First-principles data

Calculations on vacancy-assisted Sb migration in Al<sub>3</sub>Ni<sub>2</sub> [P-3m1] (initial configuration Sb on Ni site plus V(Ni), ground-state pair has Sb shifted to the Al site) with DFT (r2SCAN) yield a magnetic moment of Sb (at the transition state) of 0 μB, a relaxation volume (at the transition state) of 17.9 Å³, a shortest Sb-Ni distance (at the transition state) of 2.64 Å and a shortest Sb-Al distance (at the transition state) of 2.79 Å.